Simulation summary

(101)-oriented α-cristobalite SiO$_2$ with a single-silanol surface concentration of 4.9 × 10¹⁴ cm⁻², C atom (in C8H23N4Ta; bonded to 2 H and N) of the adsorbed product of the step O-Ta(NMe2)4* + H → O-Ta(NMe2)3(NMeCH2)* + H2 (earlier: Ta(NMe2)5 binds at O-H and loses NMe2 as HNMe2), adsorption density 0.61 nm⁻²; r2SCAN+rVV10 (remark: the product may have lower forms); bond distance R(C–H) 1.08 Å; bond distance R(C–N) 1.34 Å; perpendicular height above the outermost heavy atom of the adsorbate-free substrate 4.9 Å
hydroxyl-terminated bixbyite Y$_2$O$_3$(111) with 3.1 bridging OH groups per square nanometer, C atom (in CHO2; bonded to H and 2 O) of reacted HCOOH (split into CHO2 (on Y) and H (on O)), adsorption density 0.52 nm⁻²; r2SCAN+rVV10 (remark: other products may be lower); bond distance R(C–H) 1.11 Å; shortest C–O bond 1.25 Å; maximum C–O bond length 1.26 Å; perpendicular height above the outermost heavy atom of the adsorbate-free substrate 1.0 Å
TiN(111), with a full layer of NH in the places of the next N, C atom (bonded to H and 2 C) of intact adsorbed hexafluoroacetylacetone (enol), coverage 1.08 per nm²; r2SCAN+rVV10 (remark: an idealized termination; a bond of the surface opens); bond distance R(C–H) 1.08 Å; minimum bond distance r$_{min}$(C–C) 1.35 Å; C-C bond length (max) 1.45 Å; perpendicular height above the outermost heavy atom of the adsorbate-free substrate 3.2 Å
fluorinated β-Ga2O3(010), with 2.9 terminal F and 8.7 bridging F per nm², C atom (in C3H9Si; bonded to 3 H and Si; one of 3 alike) of reacted SiMe3Cl (split into C3H9Si (on F) and Cl (on Ga)), coverage 0.73 per nm²; r2SCAN+rVV10 (remark: the surface is metastable, as it has a lower form; other products may be lower); bond distance R(C–H) 1.09 Å; bond distance R(C–Si) 1.84 Å; perpendicular height above the outermost heavy atom of the adsorbate-free substrate 2.2 Å